Computed values

crystal & system & theory & remark & ionization energy [eV] \\
\hline
S$_{3}$Se$_{2}$Sn$_{3}$Te & two-dimensional (2D) nanosheet & r2SCAN & doubtful & 6.38 \\
SnPb3S2Se2 & sheet & PBEsol & doubtful & 4.48 \\
MoSe$_{2}$ & two-dimensional (2D) nanosheet & LDA & - & 5.76 \\
β-SnTe & (001) slab, 9.4 Å film & PBE & - & 4.03 \\